{"compound": "Be3ZnS2Se2", "space_group": "R3m", "system": "(11-20)-oriented surface, slab thickness = 9.0 Å", "method": "HSE06 hybrid DFT", "calculated lowest direct band-gap energy E_dir [eV]": 3.493}